Computed values

compound	space group	method	result	measured
K2AmF7	C2/c	r2SCAN	electron mass (along c) 17 m_e	-
monoclinic Bi2Te3	C2/m, monoclinic	r²SCAN+rVV10	electron mass (at 7° from [10−1]) 0.060 m_e; electron mass (along b) 1.2 m_e; electron mass (at 14° from [101]) 1.4 m_e	Bi2Te3 (R-3m): electron mass 0.06 m_e (in the basal plane, cyclotron mass, B parallel to c)